| crystal | functional | remark | log10 of the backward rate constant in site⁻¹ s⁻¹ at 300 °C and unit coverages |
|---|---|---|---|
| Al(CH$_3$)$_3$Cl* + MoO$_2$Cl* → Al(CH$_3$)$_2$Cl* + MoO$_2$(CH$_3$)Cl* on Mo(110) | harmonic transition-state theory on rev-vdW-DF2 | this method missed its lab check on barriers; only an estimate, as no saddle converged; further bonds break past the saddle | 3.2 |